First-principles data

Crystal & Theory & Remark & Electron barrier [eV] & Hole barrier [eV] \\
\hline
Fm-3m Au(100) on P21/c NdSe2(100) & r²SCAN+rVV10 with HSE06 band edges & this method failed a lab check: a barrier's change between two metals on one substrate; 4f levels left out & -0.16 & 0.60 \\